According to r²SCAN, an O atom (bonded to 1 In and 2 Ga; 3.45 Å from the defect) at interstitial H (charge -1; as H on metal; nearest metals Ga at 1.7 Å, Zn at 1.8 Å, Ga at 3.1 Å, In at 3.4 Å and In at 3.5 Å) in low-density a-InGaZnO₄ (ρ = 4.75 g/cm³) (remark: not checked against measurements; a learned potential made the glass; usually not the lowest form at this charge; without the cell's charged background, about 0.2 eV higher per unit of positive charge; with the core hole its sign may differ) has an initial-state O 1s binding-energy shift (relative to its element's mean in the defect-free film) of -0.33 eV and an initial-state O 1s binding-energy shift (relative to the same atom without the defect) of -0.15 eV.